[r2SCAN] Pd₃ZrSr₂Sb₄ [P-4m2, tetragonal]: absorption of a small sphere in water (400 to 700 nm) = 17 μm²/μm³, absorption of a small sphere in water (700 to 1350 nm) = 9.2 μm²/μm³
[r²SCAN+rVV10] Zn₂SrCl₆ [C2/c, monoclinic]: hole mass (at 10° from the normal to the bc plane) = 4.5 m_e, hole mass (along b) = 6.0 m_e, hole mass (at 10° from c) = 9.3 m_e
[r2SCAN] Pd₉VZr₂ [P4/mmm, tetragonal]: mean Bader charge (Zr) = 1.81 e, mean Bader charge (V) = 1.25 e, mean Bader charge (Pd) = -0.54 e
[r²SCAN+rVV10] SnBa₂Te₂Se₂ [P2₁/m, monoclinic]: energy above hull = 0.0 meV/atom, cohesive energy = 4.10 eV/atom, density = 5.43 g/cm³, formation energy with spin-orbit coupling = -1.474 eV/atom
[r2SCAN] Ga₃Ag₅La₂ [Ibam, orthorhombic]: mean Bader basin volume (La) = 23.7 Å³, mean Bader basin volume (Ag) = 22.2 Å³, mean Bader basin volume (Ga) = 19.0 Å³
[r2SCAN] IrRhMoV [Pmmm, orthorhombic]: electrons per atom (filled shells, Ir 5d) = 7.9, band centre from the Fermi level (filled shells, Ir 5d) = -3.45 eV
[r2SCAN] C15 Fe₂Gd [Fd-3m, cubic]: mean Bader charge (Gd) = 1.13 e, mean Bader charge (Fe) = -0.57 e
[r2SCAN] SnSrBa [Pnma, orthorhombic]: mean Bader basin volume (Ba) = 34.8 Å³, mean Bader basin volume (Sr) = 24.2 Å³, mean Bader basin volume (Sn) = 65.6 Å³
[r2SCAN] AlAuSc [Pnma, orthorhombic]: plasma frequency = 3.62 eV, rms Fermi velocity = 4.21 ×10⁵ m/s, resistivity times mean free path = 17.4 ×10⁻¹⁶ Ω m², lowest plasma frequency = 2.92 eV, highest plasma frequency = 4.42 eV, resistivity times mean free path along best axis = 11.8 ×10⁻¹⁶ Ω m²
[r2SCAN] Ru2MnGe [P4/mmm]: interband ε2 (3 eV) = 20, interband ε2 (5 eV) = 10
[r2SCAN] double perovskite NbGdSr₂O₆: nearest neighbours (Nb–O) = 2.00 Å, nearest neighbours (Gd–O) = 2.28 Å, nearest neighbours (Sr–O) = 2.50 Å
[r²SCAN+U+rVV10] VNaCs₂Cl₆ [Fm-3m, cubic]: bulk modulus = 27 GPa
[r2SCAN] InZn₆Ag₆ [Immm, orthorhombic]: shear modulus = 30.4 GPa, Young's modulus = 82.2 GPa, Poisson ratio = 0.35, density = 8.99 g/cm³, hydrostatic bulk modulus = 92.7 GPa, universal anisotropy index = 0.52
[r²SCAN+rVV10] Bi₂ZnK₂Rb₂ [R-3m, rhombohedral]: energy above hull = 11 meV/atom, cohesive energy = 1.93 eV/atom, density = 3.80 g/cm³, formation energy with spin-orbit coupling = -0.451 eV/atom
[r2SCAN] CuSe₃O₉ [Cc, monoclinic]: bulk modulus = 15 GPa
[r2SCAN] Ni₁₂Yb₂As₇ [P-6, hexagonal]: mean Bader charge (Yb) = 1.45 e, mean Bader charge (Ni) = 0.05 e, mean Bader charge (As) = -0.51 e